Simulation summary

cubic Hf4CN3 in Pm-3m was studied in revPBE (remark: doubtful: it includes the strain energy of another functional's geometry), where its energy of mixing ΔE_mix (reference states: HfN and HfC, both in space group Fm-3m) equals -48.95 meV/atom. tetragonal Hf2CN in P4/mmm was studied in PW91 (remark: doubtful: it includes the strain energy of another functional's geometry), where its energy of mixing ΔE_mix (reference states: HfN and HfC, both in space group Fm-3m) equals -66.73 meV/atom.